With r²SCAN+D3(BJ), we obtain for a two-dimensional structure of In₂TeSe in C2/m (1 layer) a theoretical lowest direct bandgap of 1.726 eV.

With PBE+D3(BJ), we obtain for MoCrO₅S in Pm an isotropic shear modulus μ (Hill approximation) of 10.16 GPa, a modulus of elasticity (Hill average) of 25.96 GPa and a polycrystalline Poisson's ratio ν (Hill average) of 0.278.

With PBEsol, we obtain for a neutral Rb-site vacancy in Rb₂PdAgF₆ in I4/mmm (30-atom cell) an average outward displacement of the defect's nearest neighbors of 0.066 Å and a maximum host-atom displacement of 0.119 Å.

Calculations on a neutral S-site vacancy (site 3 of 3) in W₂S₃Te in P3m1 (24-atom cell) with PBE+D3(BJ) yield an average outward displacement of the defect's nearest neighbors of -0.033 Å and a maximum host-atom displacement of 0.041 Å.